Computed values

zinc silicate phase II by GLLB-SC => calculated band gap 5.21 eV; vs lab value: Zn2SiO4 (willemite, R-3): band gap 5.4 eV
TiWS2Se2 in P-3m1 by DFT-HSE06 => calculated band gap 0.00 eV
PbCdSe2 in I-42d by DD-RSH-CAM => calculated band gap 2.06 eV
Zn2SeTe in Cm by PBE0 => calculated band gap 2.11 eV; vs lab value: ZnSe0.5Te0.5 (alloy, F-43m): band gap 2.12 eV
Hf4Ni4TlInSb2 in I-4 by DFT-HSE06 => calculated band gap 0.42 eV
CuGa4AlTe8 in P-42m, -1.5% uniaxial strain along [001] by DFT (LDA) => calculated band gap 0.24 eV
Cd6S2SeTe3 in Cm, -2% equibiaxial strain in (001) by AM05 => calculated band gap 0.42 eV
C6H6IN in P21/m by vdW-DF2 => calculated band gap 3.40 eV
LiNbFeSn in F-43m by r2SCANh => calculated band gap 1.32 eV
LaFCl2 in P63/mmc, under biaxial strain of +1.6% in the (0001) plane, other dimensions fixed by HLE17 (remark: doubtful) => calculated band gap 2.08 eV
VSn2TaTe7Se in Pm, under 2 GPa pressure by HSE06+D3(BJ) => calculated band gap 0.00 eV
C8H4As2 in P21/c by HSE06+D3(BJ) (remark: doubtful) => calculated band gap 1.52 eV
Zr6N in P-31m, +1% uniaxial deformation along [11-20] by DFT-r2SCAN => calculated band gap 0.00 eV
L12 Fe3Ga in Pm-3m, 120° spin structure by SOGGA => calculated band gap 0.00 eV
Mg5TeSe4 in Immm by B3PW91 => calculated band gap 2.08 eV
SrHfSb in I4/mmm by DFT-r2SCAN => calculated band gap 0.00 eV
GaBP2 in P-4m2 by evGW0@r2SCAN => calculated band gap 1.43 eV
Cs3H2F in Fmmm by DFT-r2SCAN => calculated band gap 2.98 eV
Fr9Bi2Sb in Immm, -2.25% equibiaxial strain in (010) by DFT-r2SCAN => calculated band gap 0.20 eV
Ga7P2As2Sb3 in R3m, on the lattice of In7P2As2Sb3 by DFT-HSE06 => calculated band gap 0.00 eV
Heusler TiFe2Sn in Fm-3m by DFT (LDA) => calculated band gap 0.00 eV
VMo3 in Fm-3m, at 5 GPa by WC => calculated band gap 0.00 eV
LaNi4Ag in F-43m by DFT (LDA) => calculated band gap 0.00 eV
LuVNO in P4/mmm, +4.5% equibiaxial strain in (001) by PBE0 => calculated band gap 2.60 eV